Crystal & System & Method & Remark & Result \\
\hline
splitting of surface-bound NH$_3$ into surface-bound NH$_2$ and H on the molybdenum (110) surface already carrying 1.7 cyclopentadienyl ligands per square nanometer & cell cross-section 1.75 nm^2 & r2SCAN+rVV10//rev-vdW-DF2 & the same calculation in rev-vdW-DF2 missed its lab check on clean surfaces' barriers & forward activation barrier from the adsorbed reactant 0.77 eV; transition-state energy relative to the separately adsorbed products 1.79 eV \\
N$_2$O* → N$_2$* + O* on Ru(0001) & - & RPBE//rev-vdW-DF2 & - & forward activation barrier from the adsorbed reactant 0.08 eV; E$_{TS}$ − E(gas-phase reactant) -0.12 eV \\